Calculated properties

cubic Y2O3 in Ia-3, Ni on Y's site, charge -2, spin 1/2, on the Y site with 6 O at a mean 2.28 Å, about C1 symmetry, nucleus: Y with 6 O at 2.21 to 2.35 Å, 3.21 Å from the atom with the most spin
functional: PBEsol on HSE06 geometries
remark: hardly checked against measurements for such a metal; the isotropic part lacks core polarization
isotropic HFCC of ⁸⁹Y: 1.96 MHz
Y-89 axial HFCC b (A∥ = a_iso + 2b): 0.17 MHz